Calculated properties

We ran r2SCAN meta-GGA on Ge (Fd3̄m) (tensile axis ∥ [100], all other σij = 0) and found that its spacing of the Ge-Ge neighbours stretched most by the load at 12.5% strain in tension is 2.531 Å, its spacing of the Ge-Ge neighbours stretched most by the load at 15% strain in tension is 2.549 Å, its spacing of the Ge-Ge neighbours stretched most by the load at 17.5% strain in tension is 2.568 Å, its spacing of the Ge-Ge neighbours stretched most by the load at 20% strain in tension is 2.586 Å, its spacing of the Ge-Ge neighbours stretched most by the load at 22.5% strain in tension is 2.605 Å and its spacing of the Ge-Ge neighbours stretched most by the load at 25% strain in tension is 2.623 Å.